Computed values

An O atom (bonded to 1 Hf at 2.10 Å and 2 Zr at 2.12 to 2.17 Å; 3.9 Å into the orthorhombic Hf0.5Zr0.5O2 from the electrode's outer plane that the polarization points away from) in a stack of orthorhombic Hf$_{0.5}$Zr$_{0.5}$O$_{2}$ capacitor with W(001) electrodes was studied in r2SCAN ΔSCF (remark: atoms' shifts narrowly missed their lab check; one small model of the interface; the shift's zero is unsure by a few tenths of an eV), where its core-level O 1s binding-energy shift (relative to the mean line 3 to 5.5 Å from the metal in the orthorhombic Hf0.5Zr0.5O2) equals -0.50 eV.